formula & space group & case & theory & remark & result \\
\hline
β-Si3N4(0001) with 6.0 F and 6.0 NH per nm² & - & ligand transfer F* + HCl → Cl* + HF, which hands Cl to a top Si atom (originally bonded to 3 N and 1 F), 1.50 nm² cell & r2SCAN+rVV10 & - & change in zero-point energy from the adsorbed state to the transition state 0.00 eV; zero-point energy correction to the transition-state energy, relative to the separated reactants 0.05 eV; ZPE correction to the adsorption energy before reaction 0.04 eV; zero-point vibrational energy correction to the overall reaction energy, separated reactants to separated products 0.03 eV \\
amorphous InGaZnO$_{4}$ with a low mass density of 4.75 g cm⁻³ & - & O atom (bonded to 2 In, 1 Ga and 1 Zn; 2.67 Å from the defect) at an O vacancy holding one H (charge +1; as H on metal; the missing O was bonded to 2 Ga and 1 Zn; nearest metals Zn at 2.0 Å, Ga at 2.5 Å, Ga at 3.3 Å, In at 3.6 Å and In at 3.7 Å) & r2SCAN meta-GGA & such values missed their lab check; a learned potential made the glass; includes a lasting rearrangement of the glass & ¹⁷O quadrupolar coupling constant C_Q -3.14 MHz; EFG asymmetry parameter η 0.27 \\
dissociative electron attachment to gas-phase IrF$_{2}$(NH$_{2}$) forming NH$_{2}$⁻ and IrF$_{2}$ & - & - & r2SCAN-D4//ωB97X-D3(BJ) & not checked against measurements & thermochemical threshold E$_{th}$(0 K) 2.41 eV \\
p(2×1)-O/Mo(110) (0.5 ML, threefold hollow) & - & surface Mo atom (bonded to O and 10 Mo, and to Cl of the adsorbate; 1.1 Å below the adsorbate-free surface's top heavy atom; one of 2 alike) beside reacted SiMe3Cl (split into C3H9Si (on O) and Cl (on Mo)), adsorbate coverage of 0.89 per nm² & PBEsol ΔSCF on r2SCAN+rVV10 geometries & its lab check passed, but had no case like this; other products may be lower & Mo 3d5/2 BE (vs. E$_{F}$, one-point calibration to experiment) 228.00 eV; molybdenum 3d5/2 core-electron binding energy shift (ΔCEBE) from the same level in the substrate 0.11 eV \\
α-quartz SiO2 & P3221 & Bi on Si's site, in the growth that favours it most, with chemical potentials relative to the elements of -1.9 eV for Bi and -6.86 eV for Si & r2SCAN with HSE06 band edges & not converged with the cell's size; an unsure finite-size correction; not checked against measurements & defect formation energy ΔH$_{D}$,q (q = -3, E$_{F}$ = E$_{V}$) 21.91 eV \\
V_O defect in the interface region of a-HfO$_{2}$ on a-InGa$_{3}$Zn$_{2}$O$_{8}$ & - & 2.0 Å into the amorphous HfO2 from interface 1, total charge +1, reaction: H in the O vacancy → the vacancy + H on a nearby anion & r2SCAN meta-GGA & one path at one site in one model; may include a change elsewhere in the stack; not checked against measurements & activation energy of the forward reaction 1.60 eV \\
S-substitutional Te in freestanding ML 1T-ZrS$_{2}$ & - & - & HSE06 hybrid DFT & a lower bound, as the guest's own compounds aren't counted; not checked against measurements & neutral-state formation energy at Zr-rich chemical potentials, with solid tellurium as the Te source -1.55 eV; neutral-state formation energy at S-rich chemical potentials, with solid tellurium as the Te source 1.10 eV \\
HfZrO4 & P21 & Ge on Hf's site, an ordered alloy, with the pure elements as reservoirs & HSE06 hybrid DFT & a hybrid suits this metal reservoir poorly; not checked against measurements & E$_{form}$ (E$_{F}$ at midgap) 6.98 eV; energetically most favorable charge state, Fermi level halfway between VBM and CBM 0.00 e; defect formation energy ΔH$_{D}$,q (q = +2, E$_{F}$ = E$_{V}$) 5.04 eV; defect formation energy ΔH$_{D}$,q (q = 0, E$_{F}$ = E$_{V}$) 6.98 eV; defect formation energy ΔH$_{D}$,q (q = -2, E$_{F}$ = E$_{V}$) 14.75 eV \\
hafnium oxide HfO$_{2}$ & Pca2$_{1}$, no. 29 & O–Si defect pair ($\mathrm{O_{i}}$–$\mathrm{Si_{Hf}}$), lowest-energy structure taken separately for each charge & HSE06 hybrid DFT & not checked against measurements & Ω$_{rel}$ at q = 0 4.6 Å3; slope of the defect formation energy versus biaxial strain in the (001) plane (tensile positive) for charge state 0 -214 meV/%; slope of defect formation energy vs. axial tensile strain, uniaxial stress in the [100] direction, q = 0 -62 meV/% \\
C–H bond scission in adsorbed ethylcyclopentadienyl to give cyclo[C(CHCH$_{3}$)CHCHCHCH]* + H* on Rh(211) & - & - & optB88-vdW//rev-vdW-DF2 & the same calculation in rev-vdW-DF2 missed its lab check & intrinsic activation energy of the surface step, from the adsorbed reactant 0.44 eV \\
anatase TiO$_{2}$ co-doped with 1 Pb substituting for Ti and 2 interstitial H per 8 formula units & - & stress-free P2 structure, lowest-energy arrangement identified & HSE06 on r2SCAN+rVV10 geometries & not checked against measurements & computed electronic band gap 3.1 eV \\
clean ($\bar{1}$11) face of ZrO$_{2}$ in the monoclinic phase & - & surface Zr atom (bonded to 6 O, and to S of the adsorbate; 1.1 Å below the adsorbate-free surface's top heavy atom) beside intact adsorbed EtSH, adsorbate coverage of 0.75 per nm² & r2SCAN+rVV10 & - & length of the shortest zirconium–oxygen bond 2.09 Å; d$_{max}$(Zr–O) 2.30 Å; Zr–S bond length to the adsorbate 2.82 Å \\